Calculated properties

compound & space group & experiment & theory & result \\
\hline
VCl$_2$ & Pnnm & - & r2SCAN+rVV10 & calculated least direct gap 2.17 eV \\
Mg$_3$GeS$_4$ & Cmmm & - & HSE06 & calculated least direct gap 2.80 eV \\
scheelite-type KIO$_4$ & - & density = 3.62 g/cm³ & HSE06 & calculated least direct gap 4.61 eV; density 3.56 g/cm³ \\
Tl2Sn2S3 & C2/c & - & HSE06 & calculated least direct gap 1.32 eV \\
Ca$_2$HfZrO$_6$ & P2$_1$/c & - & HSE06 & calculated least direct gap 5.78 eV \\
LaScSe$_3$ & Pnma & - & HSE06 & calculated least direct gap 2.25 eV; density 5.41 g/cm³; energy above competing phases -15 meV/atom \\
NaNO & C2/m & NaNO (phase not stated): density = 2.47 g/cm³ & HSE06 & calculated least direct gap 4.06 eV; density 2.46 g/cm³; energy above competing phases 105 meV/atom \\
LaYO$_2$(C$_2$O$_4$) & Fmm2 & - & HSE06 & calculated least direct gap 4.96 eV; density 4.20 g/cm³; energy above competing phases 184 meV/atom \\
TlAu$_3$Se$_2$ & P$\bar{3}$m1 & - & HSE06 & calculated least direct gap 1.72 eV; density 9.01 g/cm³; energy above competing phases 26 meV/atom \\
Sr$_2$LuNbO$_6$ & P2$_1$/c & - & HSE06 & calculated least direct gap 4.95 eV; density 6.52 g/cm³; energy above competing phases -42 meV/atom \\
YAlO$_3$ & Imma & - & r2SCAN & calculated least direct gap 4.95 eV \\
SrLuCuSe$_3$ & Cmcm & - & HSE06 & calculated least direct gap 2.16 eV \\
CaTa$_2$O$_6$ & R3 & - & r2SCANh & calculated least direct gap 4.34 eV; density 7.04 g/cm³; energy above competing phases 81 meV/atom \\
Ga6P7H3 & P1 & - & HSE06 & calculated least direct gap 1.50 eV \\
Sr2CaBr6 & Pbcn & - & HSE06 & calculated least direct gap 5.85 eV \\
YNbPd$_2$Sn$_2$ & I$\bar{4}$2d & - & HSE06 & calculated least direct gap 0.93 eV \\
Ba$_5$Ni$_5$O$_{14}$ & P$\bar{3}$m1 & - & r2SCAN+U & calculated least direct gap 0.99 eV \\
PbMoTeO$_6$ & P$\bar{4}$2$_1$m & - & HSE06 & calculated least direct gap 3.62 eV; calculated band gap with spin-orbit coupling 3.28 eV \\
Sr$_2$MnFeO$_6$ & Cc & - & r2SCAN+U & calculated least direct gap 0.80 eV \\
Ba2RuH6 & Fm-3m & - & PBE & calculated least direct gap 2.06 eV \\
Cs2PbBr6 & Fm-3m & - & HSEsol & calculated least direct gap 1.36 eV; calculated band gap with spin-orbit coupling 1.27 eV; density 4.88 g/cm³; energy above competing phases 17 meV/atom \\
KAg$_2$NbS$_4$ & Pma2 & - & HSE06 & calculated least direct gap 2.58 eV \\
Al$_3$PS$_3$ & Cm & - & HSE06 & calculated least direct gap 2.40 eV \\
Ra$_2$AcTaO$_6$ & I4/m & - & HSE06 & calculated least direct gap 5.15 eV \\